Computed values

Within r²SCAN+rVV10//rev-vdW-DF2, the reaction Mo(CO)2(NO)* → Mo(CO)2* + NO* on Mo(110) (remark: the same calculation in rev-vdW-DF2 missed its lab check; the barrier may be far too high, as the path may not begin at the reactant's lowest pose; no saddle, as the path falls straight to the products) is found to have a barrier along the proposed path, relative to the adsorbed reactant of 0.49 eV. the P21/c monoclinic phase of Hf0.5Zr0.5O2 with La dopants at 6.25% of cation sites and charge-neutralizing O vacancies at 1.56% of sites (clamped to the polar phase's (111) plane at +1% biaxial strain, in its own lowest orientation, one quasi-random Hf15Zr15La2O63 cell) was studied in r²SCAN+rVV10, where its effective coordination number of La equals 6.1, its average bond length of La equals 2.369 Å, its effective coordination number of Hf equals 6.6, its average bond length of Hf equals 2.121 Å, its effective coordination number of Zr equals 6.5 and its average bond length of Zr equals 2.133 Å. Within r²SCAN + T-matrix and Boltzmann transport, Co replacing Si (Co_Si) in 4H-CSi (P6_3mc) (4H polytype, hexagonal (h) Si site, charge +1, no free-carrier scattering, 1e20 defects/cm³, averaged over directions) (remark: this method missed its lab check on dopants that give free carriers; the defect's scattering is probably a little low) is found to have a κ_lat at 300 K with the defect modeled as a pure force-constant perturbation of 341 W/(m K). Within PBEsol (partly with r²SCAN force constants) + T-matrix and Boltzmann transport, P on O's site in ZnInGaO4 (R3m) (ordered model, (3 Ga + 1 Zn)-coordinated O site, charge -1, no free-carrier scattering, 1e20 defects/cm³) (remark: the same calculation in r2SCAN missed its lab check on dopants that give free carriers; the defect's scattering is probably a little low; the real, disordered material conducts heat much less well) is found to have a mean phonon-defect scattering rate τ⁻¹ at a frequency of 0.5 THz of 0.12 ns⁻¹, a mean phonon-defect scattering rate τ⁻¹ at a frequency of 1 THz of 3.0 ns⁻¹, a mean phonon-defect scattering rate τ⁻¹ at a frequency of 1.5 THz of 45 ns⁻¹, a mean phonon-defect scattering rate τ⁻¹ at a frequency of 2 THz of 200 ns⁻¹, a mean phonon-defect scattering rate τ⁻¹ at a frequency of 3 THz of 85 ns⁻¹ and a mean phonon-defect scattering rate τ⁻¹ at a frequency of 4 THz of 94 ns⁻¹. Within ωB97M-V//ωB97X-D3(BJ), the gas-phase dissociation RuOBr2⁻ → RuOBr⁻ + Br (remark: not checked against measurements) is found to have an E_diss at 0 K of 3.47 eV. the aqueous [Mn(CH2N5)(H2O)5]⁺ ion (octahedral, sextet, ligand bound by 1 ring N; ligand, in any protonation state: 5-aminotetrazolate) was studied in B3LYP-D4/C-PCM with no outer waters, where its highest harmonic vibrational frequency equals 3833 1/cm. Within HSE06 band edges on the r²SCAN+rVV10 line-up, a tetragonal P4mm KNbO3(001) slab between two Rh-terminated RhAl(001) contacts held at the same potential (17 cation planes thick, ending in NbO2, CsCl-type RhAl strained to fit the film, abrupt single-domain model) (remark: this method missed its lab check; the electrode is strained by up to 5.6%; sensitive to the k-mesh; carriers spilled into the film in r2SCAN+rVV10, so barriers and fields reflect a pinned band edge, not the interface) is found to have a Schottky barrier for electrons ΦBn (P away from the contact) of 0.14 eV, an n-type SBH (polarization into the interface) of -0.23 eV, a hole barrier height for polarization directed away from the interface of 2.77 eV and a p-type SBH (polarization into the interface) of 3.13 eV. Within RPBE//r²SCAN+rVV10, the reaction GeH4(g) + H* → GeH3* + H2(g) (exchange with a surface group; the molecule's Ge atom gives one of its own H atoms to the leaving group, and takes the surface's) at a surface Si atom on H-terminated Si(001)-(2×1) under −1.5% biaxial strain (2.29 nm² cell) (remark: not checked against measurements; a lower path may exist) is found to have an activation barrier relative to the adsorbed state of 1.98 eV, a transition state energy with respect to the isolated reactants of 2.16 eV, a reverse barrier from the adsorbed products of 2.25 eV and an effective energy barrier including the desorption step (largest climb from any state to any later state) of 2.16 eV. The reaction MoOF4 → MoOF3* + F* at a full inhibitor layer of (dimethylamino)trimethylsilane (bound by SiMe3(NMe2) + H* → SiC3H9* + C2H7N; 2.7 per nm²) on amorphous Al2O3 surface with an OH density of 7.2 nm⁻² (1.11 nm² cell, gas at 10 Pa) was studied in transition-state theory on HSE06-D3(BJ)//r²SCAN+rVV10 (remark: not checked against measurements; from a constrained structure, not a true saddle; one patch of a glass that a learned potential made; the slab has a lower form; with estimated vibrations), where its log k (base 10, k in s⁻¹) for the surface reaction from the adsorbed state at 400 °C equals 4.1. Gd-doped polar orthorhombic ZrO2 (Pca2₁) with Gd on 6.25% of cation sites and charge-compensating vacancies on 1.56% of O sites ((001) film at -1% biaxial strain, one quasi-random Zr30Gd2O63 cell, single domain, axis 1 the long one and 3 along the polarization as counted from fluorite) was studied in r²SCAN+rVV10 (remark: not checked against measurements), where its elastic constant C11 equals 376 GPa, its elastic constant C22 equals 387 GPa, its elastic constant C33 equals 401 GPa, its elastic constant C23 equals 143 GPa, its elastic constant C13 equals 128 GPa and its elastic constant C12 equals 173 GPa. Reacted GeBr4 (split into Br2Ge (on Cu) and 2 × Br (on Cu)) on Cu(111) (clean surface) (coverage 1.14 per nm²) was studied in r²SCAN on r²SCAN+rVV10 geometries (remark: other products may be lower), where its electron work function (EWF) with adsorbate equals 4.81 eV. HfMoSi (Pnma) (r2SCAN structure, axes b < a < c) was studied in PBEsol + Boltzmann transport with a constant mean free path (remark: not checked against measurements), where its relative resistivity change in a transverse magnetic field (orbital effect, averaged over three axes, B times mean free path of 100 T nm) equals 2.6 %, its relative resistivity change in a transverse magnetic field (orbital effect, averaged over three axes, B times mean free path of 1000 T nm) equals 69 %, its three-axis-averaged longitudinal orbital magnetoresistance at Bλ = 100 T·nm equals 1.3 % and its three-axis-averaged longitudinal orbital magnetoresistance at Bλ = 1000 T·nm equals 25 %. Within LAK ΔSCF on r²SCAN geometries, the nearest metal to an H on metal at an O vacancy holding two H (charge 0) in In-Ga-Zn oxide (amorphous, 5:1:3 metal atomic ratio) (remark: not checked against measurements; a learned potential made the glass; some sites include a lasting rearrangement of the glass) is found to have an avg. ΔBE(In 3d) (6 In sites, vs. mean In BE of the defect-free film) of 0.12 eV, a minimum In 3d core-level shift (CLS) across 6 In sites, referenced to the mean In binding energy in the defect-free film of -0.61 eV, an In 3d core-level binding energy shift relative to the In average in the defect-free film (maximum over 6 sites where the atom is In) of 0.62 eV and a site-to-site variation (1σ) in the In 3d core-level shift across the 6 sites where the atom in question is In of 0.41 eV. The reaction P=O + H2O → P(OH)-OH of one molecule with one P=O bond in borophosphosilicate glass with three B and two P to 14 Si (modelled as Si28B6P4O75) (at one 1.45 Å bond picked as typical, with the attacked P bonded to O at 1.45, O at 1.57, O at 1.57 and O at 1.58 Å, and the double bond's O to P at 1.45 Å, the 1st of 2 such) was studied in r²SCAN+rVV10 (remark: not checked against measurements; the glass is a bond-switching model; other bonds change too), where its reactant complex energy with respect to the isolated molecule and the empty glass equals -0.63 eV. Within CCSD(T)//ωB97X-D3(BJ), the gas-phase silylation reaction ScCl3 + Si2H6 → Sc(SiH3)Cl2 + SiH3Cl (remark: not checked against measurements; the saddle lies below the separated products; its basis overbinds saddles with such heavy atoms, so the barrier is probably too low) is found to have an enthalpic barrier at 298 K from infinitely separated reactants along the singlet reaction path of 96.4 kJ/mol. Within a collision-limit estimate on r²SCAN-D4//PBE0-D3(BJ), the gas-phase reaction Ge(SiH3)Cl3 → GeCl3 + SiH3 (remark: not checked against measurements) is found to have a log₁₀ of the upper-bound high-pressure-limit rate coefficient in s⁻¹ at 200 °C of -11.3, a log₁₀ of the upper-bound high-pressure-limit rate coefficient in s⁻¹ at 300 °C of -6.1 and a log₁₀ of the upper-bound high-pressure-limit rate coefficient in s⁻¹ at 400 °C of -2.5. Within r²SCAN-D4/SMD//B3LYP-D4 with no outer waters, the aqueous conversion of [NbOF(OH)4]²⁻ (octahedral, singlet) to [NbO2F(OH)2]²⁻ (trigonal bipyramidal, singlet) (balanced by liquid water) (remark: not checked against measurements) is found to have a standard Gibbs free energy change at 25 °C of 5.8 kJ/mol. an isolated pair of neutral Li and Hg atoms (lowest electronic state found, head-on collision, by centre-of-mass energy) was studied in scalar-relativistic ωB97M-V (remark: not checked against measurements), where its classical turning point at 1 eV equals 2.006 Å, its classical turning point at 3 eV equals 1.713 Å, its classical turning point at 10 eV equals 1.358 Å, its classical turning point at 30 eV equals 1.064 Å, its classical turning point at 100 eV equals 0.780 Å and its classical turning point at 300 eV equals 0.554 Å. Within rev-vdW-DF2//r²SCAN+rVV10, the reaction Hf(C2H5)* + F* + Zn(C2H5)2(g) → Hf(C2H5)2* + ZnF(C2H5)(g) at a top Hf atom (originally bonded to already come out onto the surface, 6.3 Å from its site, and has 6 F) on fluorinated m-HfO2(-111) with 18.3 F/nm² (in a rebuilt form of the surface, 1.31 nm² cell) (remark: not checked against measurements; the surface has many rebuilt forms, and lower ones may exist; the surface is metastable, as it has a lower form) is found to have an energy change on ligand uptake of 1.19 eV. Zn on Ga's site in β-Ga2O3 (C2/m) (charge +1, spin 1, on the Ga site with 4 O at a mean 1.84 Å, about Cs symmetry, nucleus: Ga with 4 O at 1.82 to 1.87 Å, 3.23 Å from the atom with the most spin) was studied in r²SCAN on HSE06 geometries, where its nuclear quadrupole coupling constant (NQCC) of gallium-69 equals -22.2 MHz and its Voronoi spin population of the atom equals -0.005 electrons. gas-phase cleavage of the parent ion TaFCl3⁺ into the fragment ion TaFCl2⁺ and atomic Cl was studied in ωB97M-V//ωB97X-D3(BJ) (remark: not checked against measurements), where its E_diss at 0 K equals 4.74 eV. The reaction Ru(chd)(CO)2* + H2 → RuH(CO)2(chd·H)* (and then RuC8H10O2 leaves to the gas) on amorphous Si3N4 with 4.3 NH2 and 4.3 NH per nm², carrying the product of Ru(chd)(CO)3 → Ru(chd)(CO)2* + CO (1.16 nm² cell, gas at 10 Pa) was studied in transition-state theory on r²SCAN+rVV10 (remark: not checked against measurements; its edge-sharing tetrahedra may be unusually reactive; one patch of a glass that a learned potential made; the slab has a lower form), where its log10 of the pre-exponential factor for the reaction from the adsorbed state in s⁻¹ at 250 °C equals 12.0 and its log k (base 10, k in s⁻¹) for the surface reaction from the adsorbed state at 250 °C equals 3.8. The removal of one surface atom as GeCl(g) on Si0.5Ge0.5(100), with OH on each dimer's Si and H on its Ge, on alternate sides of the row, after replacing 0.8 OH per nm² by Cl (1.23 nm² cell) was studied in rev-vdW-DF2//r²SCAN+rVV10 (remark: not checked against measurements; an upper bound; one random arrangement of the alloy), where its E_removal (easiest site found, any ligands from the surface) equals 4.84 eV. the gas-phase dissociative ionization e⁻ + CH2=CHCN → CHCHCN⁺ (rearranged) + H + 2 e⁻ (parent molecule: acrylonitrile) was studied in B2GP-PLYP-D3(BJ)//ωB97X-D3(BJ) (remark: this method's mean absolute error is over its lab check's limit), where its thermodynamic threshold energy at 0 K equals 13.67 eV.